DFT results

* amorphous InGaZnO4 of low density (4.75 g/cm³), O atom (bonded to 1 In, 1 Ga and 1 Zn; 2.64 Å from the defect) at an O vacancy holding one H (charge +1; as H on metal; the missing O was bonded to 2 Ga and 1 Zn; nearest metals Zn at 2.0 Å, Ga at 2.5 Å, Ga at 3.3 Å, In at 3.6 Å and In at 3.7 Å): LAK on r2SCAN geometries (remark: such values missed their lab check; a learned potential made the glass; includes a lasting rearrangement of the glass) ¹⁷O quadrupole coupling C_Q (eQV_zz/h) 5.03 MHz